DFT results

When trigonal In4Sb3As [P3m1, no. 156] is calculated with MS0, the formation energy is -0.1 eV per atom.
When tetragonal NaZn2GaO4 [I-42m, no. 121] (+1% (110) biaxial strain) is calculated with PBEsol+U, the volume is 12 Å³ per atom.